{"formula": "WC on GaAs(110)", "xc": "r2SCAN with HSE06 band edges", "remark": "this method failed a lab check: a barrier's change between two contacts on one III–V crystal; this method failed a lab check: a barrier's change between two nitrides or other such compounds on Si or Ge", "n-type barrier height [eV]": 0.56, "p-type barrier height [eV]": 0.66}